{"formula": "Nb2VMo", "sg": "Fm-3m", "xc": "MACE-MPA-0 (machine-learned potential)", "volume per atom [A^3/atom]": 16.5}